We ran r2SCAN on a Ga atom (bonded to 5 O; 3.76 Å from the defect) at an O vacancy (charge +2; the missing O was bonded to 3 Ga; nearest metals Ga at 1.9 Å, Ga at 2.2 Å, Ga at 2.6 Å, In at 2.8 Å and Ga at 3.1 Å) in amorphous indium-gallium oxide (1:2 In:Ga) (remark: such values missed their lab check; a learned potential made the glass; includes a lasting rearrangement of the glass) and found that its C_Q(⁷¹Ga) is -16.3 MHz and its η (EFG) is 0.72.

We ran RPBE ΔSCF on r2SCAN+rVV10 geometries on a Cl atom (bonded to W, and to Al of the surface; Cl-W 2.47 Å, Cl-surface Al 2.34 Å; one of 2 alike) of intact adsorbed WCl6 on bare NiAl(110) surface (θ = 1.08 nm⁻²) (remark: not checked against measurements; partly dissociated, with a bond stretched by over 18%; may be in another magnetic state; at best metastable, as a reacted form is lower) and found that its BE(Cl 2p3/2) + Φ(adsorbate-free surface) − BE(Cl 2p3/2, Cl bonded to W in WCl₆ gas) is -2.20 eV.